First-principles data

At the r²SCAN on HSE06 geometries level, the Na_i defect in alpha-quartz SiO2 (charge 0, spin 1/2, about C1 symmetry, nucleus: Na with 6 O at 2.18 to 2.42 Å, part of the defect, 2.71 Å from the atom with the most spin) (remark: this charge is never the stable one; the isotropic part lacks core polarization) shows an isotropic part of the sodium-23 hyperfine tensor of 8.66 MHz and a ²³Na dipolar hyperfine coupling T (A∥ = a_iso + 2T) of 0.44 MHz.
According to B3LYP-D4/C-PCM, the reaction of H3O⁺(aq) with the SiO2 model cluster Si(OH)3-OSi(OH)3 that hydrolyzes the Si–O bond (no further explicit waters, etchant at 1 mol/L, associative path) (remark: this method missed its lab check; with so few waters the separated reactants lie too high, so the etchant seems too reactive) has a Gibbs free energy rise ΔG (25 °C, between the two barrier-defining points of ωB97M-V) of 104.9 kJ/mol.
According to ωB97M-V/SMD//B3LYP-D4, the first transition state in the aqueous cleavage of the Si-O bond of Si(OSiH3)F2-OSiH3 (a cluster model of SiO2) by water (helped by NH4⁺) (3 further explicit waters, etchant at 1 mol/L, associative path; at this point: Si-O forms) has a Wiberg index of the scissile Si–O bond to the leaving group of 0.72, an IAO partial charge of the central Si of 2.00 e, an IAO atomic charge on the departing O atom of -1.01 e and a Wiberg bond order (WBO) of the forming silicon–oxygen bond of 0.22.
According to DFT-r2SCAN, a Ga atom (bonded to 4 O; 3.29 Å from the defect) at an O vacancy (charge +2; the missing O was bonded to 2 In and 2 Zn; nearest metals Zn at 1.8 Å, Zn at 2.1 Å, In at 2.3 Å, In at 2.7 Å and Ga at 3.3 Å) in amorphous In-Ga-Zn-O (In:Ga:Zn = 2:1:1) (remark: not checked against measurements; a learned potential made the glass; includes a lasting rearrangement of the glass; without the cell's charged background, about 0.2 eV higher per unit of positive charge; with the core hole its sign may differ) has an initial-state Ga 1s binding energy relative to the average for gallium in the defect-free film of -0.29 eV and an initial-state ΔBE(Ga 1s) vs. the same atom without the defect of 0.02 eV.
At the PBE0-D3(BJ)//ωB97X-D3(BJ) level, the gas-phase dissociative electron attachment e⁻ + Fe(acac) → Fe + acac⁻ (acac: acetylacetonato) (remark: not checked against measurements; a ground state's spin is unsure) shows a thermochemical threshold at 0 K of 0.84 eV.
According to PBEsol on r²SCAN+rVV10 geometries, a free-standing (-111) film of 8 cation layers cut from monoclinic (P21/c) ZrO2 (with 4 × (O replaced by 2 F) on each face per 44 Å² cell) (remark: not checked against measurements) has a surface energy per unit area (mean of both faces, relative to the crystal and free HF and H2O at 0 K) of -1.02 J/m2, an excess energy over the bulk monoclinic (P21/c) polymorph and free HF and H2O molecules at 0 K of -177.5 meV per cation, a reaction energy relative to the bare film per O replaced by 2 F, consuming HF and releasing H2O (negative if favorable) of -1.458 eV and a magnitude of the vacuum-level step across the film of 0.00 eV.
At the r²SCAN+rVV10 level, an isolated K atom on unsupported graphene with a divacancy whose rim has 4 C sites occupied by O (where it lands) (remark: the spin state depends on the k-mesh) shows a Hirshfeld-partitioned spin magnetization on K of 0.00 μB and a net magnetic moment (spin) of 0 μB.
At the HSE06 on r²SCAN geometries level, an In atom (bonded to 5 O and 1 H; to 5 O without the defect; 2.07 Å from the defect) at interstitial H (charge -1; as H on metal; nearest metals Zn at 1.7 Å, In at 2.1 Å, Ga at 2.2 Å, In at 3.2 Å and In at 3.7 Å) in amorphous In-Ga-Zn-O (In:Ga:Zn = 4:1:1) (remark: such values missed their lab check, which had only other elements; a learned potential made the glass; usually not the lowest form at this charge; includes a lasting rearrangement of the glass) shows a ¹¹⁵In nuclear quadrupole coupling constant (C_Q) of -456 MHz.
According to rev-vdW-DF2, the band of the antisymmetric deformation of SiH3 bonded to Si (2 modes per cell) at the reacting site before the step SiH3* → SiH* + H2(g) (at two bonded surface atoms (Si-SiH3 and Si-H)) on otherwise H-covered Si(110) (1.3 nm² cell) has an intensity-weighted mean harmonic frequency of 905 cm^-1.
According to HSE06 on r²SCAN geometries, a hydroxyl's O at interstitial H (charge -1; with two electrons trapped on metals) in amorphous In-Ga-Zn-O (In:Ga:Zn = 5:1:6) (remark: such values missed their lab check; a learned potential made the glass; most sites may ionize in a larger cell; some sites aren't minima in HSE06; most sites include a lasting rearrangement of the glass; most sites are probably less stable than at charge +1) has an average absolute ¹⁷O quadrupole coupling constant C_Q for 16 sites of 5.27 MHz, a smallest magnitude of C_Q = e²qQ/h for ¹⁷O among 16 sites of 2.80 MHz, a ¹⁷O C_Q magnitude (max of 16 sites) of 6.71 MHz, a spread (1 s.d.) in the absolute value of the nuclear quadrupole coupling constant C_Q of ¹⁷O among 16 sites of 1.14 MHz, a mean absolute nuclear quadrupole coupling constant C_Q of oxygen-17 across the 4 sites bonded to 2 indium and 1 zinc neighbours of 5.11 MHz and a mean absolute nuclear quadrupole coupling constant C_Q of oxygen-17 across the 5 sites bonded to 1 indium and 1 zinc neighbours of 5.51 MHz.
According to B2GP-PLYP-D3(BJ)//ωB97X-D3(BJ), gas-phase dissociative attachment (e + SiOF(OH) → OH + SiOF⁻) (remark: not checked against measurements) has a thermochemical threshold at 0 K of 2.43 eV.
According to DFT (LDA), boron-doped wurtzite Ga0.75Sc0.25N (4.17% of cation sites) (stress-free, one quasi-random Ga34Sc12B2N48 cell) (remark: not checked against measurements) has an a-axis lattice constant of 3.215 Å and a unit-cell edge c of 5.099 Å.